{"formula": "amorphous As27Ge6Ga5Te39.7S22.3", "xc": "r2SCAN+D3", "remark": "a learned potential made the glass", "energy of formation per atom [eV atom⁻¹]": -0.0425}
{"formula": "amorphous Ge31Te56.6Se12.4", "xc": "r2SCAN+D3", "remark": "a learned potential made the glass", "energy of formation per atom [eV atom⁻¹]": 0.00902}
{"formula": "amorphous 51.9SiO2-22.2Al2O3-13.3Y2O3-12.6Ta2O5 (mol%)", "xc": "r²SCAN", "remark": "a learned potential made the glass", "energy of formation per atom [eV atom⁻¹]": -3.134}
{"formula": "amorphous 43.1Al2O3-19.8La2O3-27.6SiO2-9.5Sc2O3 (mol%)", "xc": "r²SCAN", "remark": "a learned potential made the glass", "energy of formation per atom [eV atom⁻¹]": -3.31}
{"formula": "amorphous Si89Ta11 oxide", "xc": "r²SCAN", "remark": "a learned potential made the glass", "energy of formation per atom [eV atom⁻¹]": -2.924}
{"formula": "amorphous As41Ge18S35.3Te5.7", "xc": "r2SCAN+D3", "remark": "a learned potential made the glass", "energy of formation per atom [eV atom⁻¹]": -0.0553}
{"formula": "amorphous As31Ge18Te41.8Se9.2", "xc": "r2SCAN+D3", "remark": "a learned potential made the glass", "energy of formation per atom [eV atom⁻¹]": 0.0490}
{"formula": "amorphous As24Si11.5Se64.5", "xc": "r2SCAN+D3", "remark": "a learned potential made the glass", "energy of formation per atom [eV atom⁻¹]": -0.157}